Calculations on Mg2Rh3Ge (Cmmm) with r²SCAN yield a nearest neighbours (Rh–Ge) of 2.52 Å and a nearest neighbours (Mg–Rh) of 2.61 Å.
With r²SCAN, we obtain for Cr2MnSi (Immm) a nearest neighbours (Cr–Cr) of 2.41 Å and a nearest neighbours (Mn–Si) of 2.41 Å.
Calculations on Ac2ZnFeO6 (C2/m) with r²SCAN+U yield a nearest neighbours (Fe–O) of 1.95 Å, a nearest neighbours (Zn–O) of 2.04 Å and a nearest neighbours (Ac–O) of 2.59 Å.
Calculations on K2LiBiCl6 (P21/c) with r²SCAN+rVV10 yield a nearest neighbours (Li–Cl) of 2.54 Å, a nearest neighbours (Bi–Cl) of 2.70 Å and a nearest neighbours (K–Cl) of 3.11 Å.
With r²SCAN, we obtain for Sc8Mo (I4/mmm) a nearest neighbours (Sc–Sc) of 2.95 Å and a nearest neighbours (Sc–Mo) of 3.00 Å.
Calculations on NbRu2Cu (P4/mmm) with r²SCAN yield a nearest neighbours (Nb–Ru) of 2.67 Å and a nearest neighbours (Ru–Cu) of 2.67 Å.
With r²SCAN, we obtain for NaYb(SO4)F (C2/c) a nearest neighbours (S–O) of 1.49 Å, a nearest neighbours (Na–F) of 2.14 Å and a nearest neighbours (Yb–F) of 2.22 Å.
With r²SCAN, we obtain for Sc3Ag3Ge2Si (P-62m) a nearest neighbours (Ag–Si) of 2.62 Å, a nearest neighbours (Ag–Ge) of 2.63 Å and a nearest neighbours (Sc–Si) of 2.85 Å.
With r²SCAN+rVV10, we obtain for CaThBr6 (C2/m) a nearest neighbours (Th–Br) of 2.82 Å and a nearest neighbours (Ca–Br) of 2.88 Å.
Calculations on ScVRu (Cmcm) with r²SCAN yield a nearest neighbours (V–Ru) of 2.51 Å and a nearest neighbours (Sc–Ru) of 2.71 Å.
With r²SCAN+U, we obtain for FrCrF4 (P-62m) a nearest neighbours (Cr–F) of 1.86 Å and a nearest neighbours (Fr–F) of 3.20 Å.
Calculations on Ti5ZnSb2 (I4/mcm) with r²SCAN yield a nearest neighbours (Ti–Ti) of 2.59 Å, a nearest neighbours (Zn–Zn) of 2.59 Å, a nearest neighbours (Ti–Zn) of 2.73 Å and a nearest neighbours (Ti–Sb) of 2.74 Å.
Calculations on Sc5Mo2C7 (Cmmm) with r²SCAN yield a nearest neighbours (C–C) of 1.34 Å, a nearest neighbours (Mo–C) of 2.04 Å and a nearest neighbours (Sc–C) of 2.29 Å.
With r²SCAN+rVV10, we obtain for Rb2Sn2BiAs (P3m1) a nearest neighbours (Sn–As) of 2.80 Å, a nearest neighbours (Sn–Bi) of 2.93 Å, a nearest neighbours (Rb–As) of 3.45 Å and a nearest neighbours (Rb–Bi) of 3.67 Å.
Calculations on TlMnZrS3 (Cmcm) with r²SCAN yield a nearest neighbours (Mn–S) of 2.33 Å, a nearest neighbours (Zr–S) of 2.62 Å and a nearest neighbours (Tl–S) of 3.22 Å.
Calculations on IrPTe (Pmn2_1) with r²SCAN yield a nearest neighbours (Ir–P) of 2.39 Å and a nearest neighbours (P–Te) of 2.56 Å.
With r²SCAN, we obtain for Cs2Ba(SeO3)2 (R-3m) a nearest neighbours (Se–O) of 1.70 Å, a nearest neighbours (Ba–O) of 2.69 Å and a nearest neighbours (Cs–O) of 3.25 Å.
With r²SCAN+rVV10, we obtain for Sr3Se2S (Immm) a nearest neighbours (Sr–S) of 3.03 Å and a nearest neighbours (Sr–Se) of 3.09 Å.
Calculations on Cs3NaMo2S8 (P-3m1) with r²SCAN+rVV10 yield a nearest neighbours (Mo–S) of 2.16 Å, a nearest neighbours (Na–S) of 2.82 Å and a nearest neighbours (Cs–S) of 3.48 Å.
Calculations on Rb2CaTa2O7 (I4/mmm) with r²SCAN yield a nearest neighbours (Ta–O) of 1.86 Å, a nearest neighbours (Ca–O) of 2.71 Å and a nearest neighbours (Rb–O) of 2.85 Å.
Calculations on Rb2Cu2Cl5 (Ima2) with r²SCAN+U+rVV10 yield a nearest neighbours (Cu–Cl) of 2.26 Å and a nearest neighbours (Rb–Cl) of 3.13 Å.
Calculations on CuAl5Se8 (F-43m) with r²SCAN yield a nearest neighbours (Cu–Se) of 2.40 Å and a nearest neighbours (Al–Se) of 2.44 Å.
Calculations on MgPdAu (P6_3/mmc) with r²SCAN yield a nearest neighbours (Mg–Au) of 2.61 Å and a nearest neighbours (Pd–Pd) of 2.79 Å.
With r²SCAN, we obtain for Ho4Zr3O12 (P-1) a nearest neighbours (Zr–O) of 2.06 Å and a nearest neighbours (Ho–O) of 2.20 Å.
With r²SCAN, we obtain for Na2Rh2US6 (C2/m) a nearest neighbours (Rh–S) of 2.40 Å, a nearest neighbours (U–S) of 2.66 Å and a nearest neighbours (Na–S) of 2.80 Å.
With r²SCAN, we obtain for MgZrFe4 (F-43m) a nearest neighbours (Fe–Fe) of 2.47 Å, a nearest neighbours (Mg–Fe) of 2.91 Å and a nearest neighbours (Zr–Fe) of 2.91 Å.
Calculations on Ra3Rh(CN)3 (P6_3/m) with r²SCAN yield a nearest neighbours (C–N) of 1.23 Å, a nearest neighbours (Rh–C) of 1.91 Å and a nearest neighbours (Ra–N) of 2.86 Å.
With r²SCAN+rVV10, we obtain for CrGeS3 (R-3) a nearest neighbours (Ge–S) of 2.23 Å and a nearest neighbours (Cr–S) of 2.45 Å.
Calculations on Sr2AcPaO6 (P2_1/c) with r²SCAN yield a nearest neighbours (Pa–O) of 2.16 Å, a nearest neighbours (Ac–O) of 2.46 Å and a nearest neighbours (Sr–O) of 2.49 Å.
With r²SCAN+rVV10, we obtain for BiAuS2 (P1) a nearest neighbours (Au–S) of 2.28 Å and a nearest neighbours (Bi–S) of 2.64 Å.
Calculations on Y4ZrP5 (I4/mmm) with r²SCAN yield a nearest neighbours (Zr–P) of 2.68 Å and a nearest neighbours (Y–P) of 2.76 Å.
Calculations on dysprosium oxide (Dy2O3) (R-3c) with r²SCAN yield a nearest neighbours (Dy–O) of 2.23 Å.